Sr4PbS5 (space group I4/mmm) | r²SCAN | CBM effective mass 0.24 m_e
tetragonal Ag4TeSe5 (space group I4/m) | MACE-MPA-0 (machine-learned potential) | G_VRH 17.37 GPa | polycrystalline Young's modulus (Hill) 46.62 GPa | elastic constant C11 70.85 GPa | elastic constant C12 31.91 GPa | elastic constant C13 34.65 GPa | elastic constant C33 106.4 GPa
Sb2AsTe (space group C2/m), +1.5% shear strain between [010] and [100] | CHGNet 0.3.0 (machine-learned potential) (remark: doubtful) | elastic strain energy -14.04 meV atom⁻¹ | shear component of the stress tensor 0.009 GPa
Ca3SbBrCl2 (space group P4/mmm) | BLYP | G_VRH 19.57 GPa | polycrystalline Young's modulus (Hill) 48.27 GPa | elastic constant C11 65.69 GPa | elastic constant C12 11.11 GPa | elastic constant C13 11.88 GPa